Simulation summary

compound & symmetry & method & remark & result \\
\hline
N3 W1 Y1 & Ama2, No. 40 & r2SCAN + spin-orbit coupling & - & magnitude of the valence-band spin splitting 10 meV; spin-orbit-induced spin splitting in the conduction band 0.00 meV \\
Ba1 Fe1 H1 O5 P1 & P212121, No. 19 & r2SCAN+U & - & number of electrons in occupied 3p states per P atom 1.1; mean energy of the filled phosphorus 3p states measured from the valence band edge -6.41 eV; number of electrons in occupied 2p states per O atom 5.2; mean energy of the filled oxygen 2p states measured from the valence band edge -4.12 eV \\
Co2 F16 Sr5 & Ccce, No. 68 & HSE06 & - & calculated Eg 4.2 eV \\
Hf1 Na2 Te3 & C2/m, No. 12 & r2SCAN+rVV10 & - & ΔHf -1.1 eV atom⁻¹ \\
B2 O7 Rb2 U1 & C2/c, No. 15 & r2SCAN & - & B–O nearest-neighbor distance 1.35 angstrom; U–O nearest-neighbor distance 1.84 angstrom; Rb–O nearest-neighbor distance 2.85 angstrom \\
Co3 Ga9 Lu2 & Cmcm, No. 63 & r2SCAN & - & number of electrons in occupied 4s states per Ga atom 1.0; barycentre of the filled part of the Ga 4s band referenced to the Fermi energy -6.76 eV; number of electrons in occupied 4p states per Ga atom 2.2; barycentre of the filled part of the Ga 4p band referenced to the Fermi energy -3.89 eV \\
Ca8 In2 Ni1 & C2/m, No. 12 & r2SCAN & - & atomic volume 31 Å³/atom \\
Ca2Ni2Al3 & C2/m & r2SCAN & - & ΔHf -0.5 eV atom⁻¹ \\
CaLaNi2 & Amm2 & r2SCAN & - & ΔHf -0.2 eV atom⁻¹ \\
Pd6AuAl2 & C2/m & r2SCAN & - & average interband dielectric loss factor ε″ over the 800–2500 nm band 33 \\
Ge1 Hf3 & P42/n, No. 86 & r2SCAN & - & ΔHf -0.5 eV atom⁻¹ \\
Ge6 Ru7 Zr4 & Im-3m, No. 229 & r2SCAN & - & elastic shear modulus 116 GPa; Young's modulus 291 GPa; ν 0.26; mass per unit volume 9.30 g/cc; bulk modulus −V(∂P/∂V) 202 GPa; universal elastic anisotropy index 0.00 \\
Sc6BiP2Te3 & C2/m & r2SCAN & - & imaginary part of the interband dielectric function at 3 eV 9.3; imaginary part of the interband dielectric function at 5 eV 9.0 \\
Al2 Ca2 O7 Si1 & P21, No. 4 & r2SCAN & - & mean Bader basin volume V_Bader of Ca 12.3 Å^3; mean Bader basin volume V_Bader of Al 3.5 Å^3; mean Bader basin volume V_Bader of Si 2.8 Å^3; mean Bader basin volume V_Bader of O 16.4 Å^3 \\
Ba3 Rh2 Sn3 & Cmcm, No. 63 & r2SCAN & - & imaginary part of the interband dielectric function at 3 eV 7.3; imaginary part of the interband dielectric function at 5 eV 5.1 \\
C8H18Br4Si2 & P-1, No. 2 & r2SCAN+rVV10 & - & elastic constant C44 4.1 GPa; elastic constant C55 4.6 GPa; elastic constant C66 5.4 GPa; elastic constant C14 0.5 GPa; elastic constant C15 -0.2 GPa; elastic constant C16 1.3 GPa \\
K3 O8 Ta1 & I-42m, No. 121 & r2SCAN & - & electron effective mass mn* (density of states) 2.9 m₀; effective DOS Nc (T = 300 K) 1.2e+20 cm⁻³; energy separation to the next conduction band 0.08 eV; effective mass (holes) 5.4 m₀; m*_DOS,h 7.7 m₀; Nv at 300 K 5.3e+20 cm⁻³ \\
Mg1 O12 Pu3 Tl2 & C2/m, No. 12 & r2SCAN shifted to the HSE06 gap & - & refractive index at 589 nm for light polarized at 13° to a 2.19; index of refraction along b at a wavelength of 589 nm 2.42; refractive index at 589 nm at 43° to the c axis 2.48 \\
Mg8 Ni2 Rh1 & C2/m, No. 12 & r2SCAN & - & dip position in the reflection spectrum 580 nm; R at the reflectance dip 54 % \\
Co1 Cr2 O8 Rb1 & P-1, No. 2 & HSE06 & - & calculated Eg 3.0 eV \\
Nb1 Ta3 W1 & C2/m, No. 12 & r2SCAN & metallic, and in good metals electrons carry most of the heat & Pugh's ductility index (B/G) 3.41; speed of sound (longitudinal) 4.40 km s⁻¹; transverse acoustic velocity 2.02 km s⁻¹; Debye velocity 2.28 km s⁻¹; TD 261 K; minimum lattice thermal conductivity κ_min 0.70 W/m·K \\
Nb2 S3 & P21/m, No. 11 & r2SCAN & - & magnetisation μ0M 0.019 T; spin polarization P at the Fermi energy 34 % \\
Ba3 Ca3 Mo2 N8 & P212121, No. 19 & r2SCAN & - & calculated direct gap Eg^dir 2.64 eV \\
K2SrInAs2 & Pmc21 & r2SCAN+rVV10 & - & ρλ figure of merit along the worst transport axis 614 ×10⁻¹⁶ Ω m² \\
Au1 Pt3 Sr4 & Pmm2, No. 25 & r2SCAN & - & Sr 4d projected DOS at the Fermi level (states/eV per Sr atom) 0.24; Pt 5d projected DOS at the Fermi level (states/eV per Pt atom) 0.093; Au 5d projected DOS at the Fermi level (states/eV per Au atom) 0.023 \\
Au2 In1 Sc1 & P4/mmm, No. 123 & r2SCAN & - & average Sc Bader charge 1.67 e; average Au Bader charge -1.07 e; average In Bader charge 0.47 e \\
Ba6 P1 Pt1 & C2/m, No. 12 & r2SCAN+rVV10 & - & elastic shear modulus 7.5 GPa; Young's modulus 18.7 GPa; ν 0.25; mass per unit volume 4.21 g/cc; bulk modulus −V(∂P/∂V) 11.6 GPa; universal elastic anisotropy index 0.87 \\
Mn2Cl3F & C2/m & r2SCAN+U+rVV10 shifted to the HSE06 gap & - & long-wavelength index of refraction 1.71; ε_inf 2.91; refractive index at 589 nm 1.73; static electronic birefringence 0.030; optical birefringence at 589 nm 0.033; reciprocal dispersive power 43 \\
Al1 In1 Se2 & Cm, No. 8 & r2SCAN+rVV10 & - & atomic volume 26 Å³/atom \\
O7 Ru1 Y3 & C2221, No. 20 & r2SCAN & - & VB1–VB2 splitting in the spin channel of the VBM 0.04 eV \\
In1 Te4 Tl2 U1 & P2/m, No. 10 & r2SCAN+rVV10 & - & density of states at the Fermi level 0.28 per eV per atom \\
Al4 Cr1 Hf1 & Pmma, No. 51 & r2SCAN & - & magnitude of e²qQ/h at the Cr site 3.86 MHz; highest NQR transition frequency for Cr 2.18 MHz \\